{"formula": "CrPt9Ag2", "sg": "P4/mmm", "xc": "r²SCAN", "remark": "doubtful; without LO-TO splitting", "highest-frequency Γ mode without LO–TO splitting [1/cm]": 218}
{"formula": "CFN", "sg": "Pmmn", "case": "at 1.5 GPa", "xc": "rVV10", "remark": "without LO-TO splitting", "highest-frequency Γ mode without LO–TO splitting [1/cm]": 2279}
{"formula": "BaCrF6", "sg": "Fm-3m", "xc": "GGA-PBEsol", "remark": "without LO-TO splitting", "highest-frequency Γ mode without LO–TO splitting [1/cm]": 624}
{"formula": "Co6AgCu", "sg": "C2/m", "xc": "SevenNet-0 (machine-learned potential)", "remark": "without LO-TO splitting", "highest-frequency Γ mode without LO–TO splitting [1/cm]": 254}
{"formula": "KAlTe2", "sg": "Cccm", "xc": "SevenNet-l3i5+D3(BJ) (machine-learned potential)", "remark": "without LO-TO splitting", "highest-frequency Γ mode without LO–TO splitting [1/cm]": 339}
{"formula": "RbTlSc2Se4", "sg": "P-6m2", "xc": "SevenNet-0 (machine-learned potential)", "remark": "without LO-TO splitting", "highest-frequency Γ mode without LO–TO splitting [1/cm]": 244}
{"formula": "VMnIrAu", "sg": "Pmmm", "xc": "r²SCAN+rVV10", "remark": "doubtful; without LO-TO splitting", "highest-frequency Γ mode without LO–TO splitting [1/cm]": 254}
{"formula": "NbWCoCu", "sg": "Pmm2", "xc": "PET-OMat-S (machine-learned potential)", "remark": "without LO-TO splitting", "highest-frequency Γ mode without LO–TO splitting [1/cm]": 256}
{"formula": "Cu4PtAl5", "sg": "P4/mmm", "xc": "EAM (force field)", "remark": "without LO-TO splitting", "highest-frequency Γ mode without LO–TO splitting [1/cm]": 297}
{"formula": "Ga5Al2As5Sb2", "sg": "R3m", "xc": "PET-OMAD-S+D3(BJ) (machine-learned potential)", "remark": "without LO-TO splitting", "highest-frequency Γ mode without LO–TO splitting [1/cm]": 369}
{"formula": "Cs2MoBr5I", "sg": "I4mm", "xc": "SevenNet-l3i5 (machine-learned potential)", "remark": "without LO-TO splitting", "highest-frequency Γ mode without LO–TO splitting [1/cm]": 209}
{"formula": "Li2TiBr6", "sg": "P-31m", "xc": "rev-vdW-DF2", "remark": "without LO-TO splitting", "highest-frequency Γ mode without LO–TO splitting [1/cm]": 318}
{"formula": "HfZrPt12In2", "sg": "I4/mmm", "xc": "GGA-PBEsol", "remark": "without LO-TO splitting", "highest-frequency Γ mode without LO–TO splitting [1/cm]": 203}
{"formula": "Pt2AuAl", "sg": "P4/mmm", "xc": "GGA-PBEsol", "remark": "without LO-TO splitting", "highest-frequency Γ mode without LO–TO splitting [1/cm]": 353}
{"formula": "MgCl2", "case": "isolated sheet", "xc": "PET-MAD-S 1.6 (machine-learned potential)", "remark": "without LO-TO splitting", "highest-frequency Γ mode without LO–TO splitting [1/cm]": 390}
{"formula": "Sc2VPO8", "sg": "Amm2", "xc": "SevenNet-0 (machine-learned potential)", "remark": "without LO-TO splitting", "highest-frequency Γ mode without LO–TO splitting [1/cm]": 1036}
{"formula": "LiNdSe2", "sg": "R-3m", "xc": "SevenNet-0 (machine-learned potential)", "remark": "without LO-TO splitting", "highest-frequency Γ mode without LO–TO splitting [1/cm]": 213}
{"formula": "Sc6ZrTa", "sg": "Pmm2", "xc": "MACE-MPA-0 (machine-learned potential)", "remark": "without LO-TO splitting", "highest-frequency Γ mode without LO–TO splitting [1/cm]": 198}
{"formula": "Sc3TiN4", "sg": "P2/c", "xc": "MACE-MPA-0 (machine-learned potential)", "remark": "without LO-TO splitting", "highest-frequency Γ mode without LO–TO splitting [1/cm]": 620}
{"formula": "Mn4Co3Ni", "sg": "P4/mmm", "xc": "r²SCAN", "remark": "without LO-TO splitting", "highest-frequency Γ mode without LO–TO splitting [1/cm]": 315}
{"formula": "Pb2IrBiO6", "sg": "R-3", "xc": "GGA-PBEsol", "remark": "without LO-TO splitting", "highest-frequency Γ mode without LO–TO splitting [1/cm]": 631}
{"formula": "CsBaP", "sg": "P4/nmm", "xc": "DFT-LDA", "remark": "without LO-TO splitting", "highest-frequency Γ mode without LO–TO splitting [1/cm]": 214}
{"formula": "Fe2Mn", "sg": "P-3m1", "xc": "r²SCAN", "remark": "doubtful; without LO-TO splitting", "highest-frequency Γ mode without LO–TO splitting [1/cm]": 235}
{"formula": "La4ScSbSe2", "sg": "P2/m", "xc": "GGA-PBEsol", "remark": "without LO-TO splitting", "highest-frequency Γ mode without LO–TO splitting [1/cm]": 192}